Simulation summary

With r²SCAN + transition-state theory with a kT/h prefactor, we obtain for a Si_3≡C• defect near the interface of SiO₂ on the polar faces of 4H-SiC (0.8 Å into the 4H-SiC from interface 2, the C face, (000-1), of 4H-SiC against SiO2, total charge 0, reaction: C• + NH3 → C-NH2 + H) (remark: one path at one site in one model; not checked against measurements) a log₁₀ of the forward reaction rate (s⁻¹) including zero-point energy at 125 °C of -7.8, a log₁₀ of the forward reaction rate (s⁻¹) including zero-point energy at 400 °C of 0.9, a log10 of the ZPE-corrected reverse rate constant in s⁻¹ at 125 °C of 3.3 and a log10 of the ZPE-corrected reverse rate constant in s⁻¹ at 400 °C of 7.4.